First-principles data

| compound | symmetry | theory | theoretical band gap in the presence of spin-orbit coupling [eV] |
|---|---|---|---|
| AlPtTeO6 | P42nm | DFT-r2SCAN | 0.00 |
| Ga2IrSc2 | P4/mbm | DFT-r2SCAN | 0.00 |
| RaK3I4 | P63/mmc | r²SCAN+rVV10 | 0.00 |
| Pt2IrTi | P4/mmm | DFT-r2SCAN | 0.00 |
| Y5SbSe4 | Immm | DFT-HSE06 | 0.00 |
| Tl9InTe6 | I4/m | r²SCAN+rVV10 | 0.00 |
| UTeF | P-6m2 | DFT-r2SCAN | 0.00 |
| CoCeTlS3 | P21/m | r²SCAN+rVV10 | 0.00 |
| RhAuTe4 | P2/m | r²SCAN+rVV10 | 0.00 |
| Pt3Zn4 | R-3m | DFT-r2SCAN | 0.00 |
| Ga2IrNi3Mn2 | P-4m2 | DFT-r2SCAN | 0.00 |
| Cu3Ni9Ta4 | Pmm2 | DFT-r2SCAN | 0.00 |